Within r²SCAN+rVV10, spinel nickel germanate ((001) plane strained biaxially by +2%) is found to have a net moment of 0.6 μB/atom.
CoNi₄Pd (Cmmm) ((001) in-plane biaxial strain of +2.25%, no out-of-plane cell relaxation) was studied in PET-OMat-S (machine-learned potential) (remark: without LO-TO splitting), where its top optical phonon equals 237 cm-1.
Within SCAN, C₂Mo₄PSi (P6̄m2) (remark: doubtful: it includes the strain energy of another functional's geometry) is found to have an energy of formation of -0.1 eV/atom.
BaIn₂Lu (P4/mmm) was studied in r²SCAN, where its volume equals 31 Å³/atom.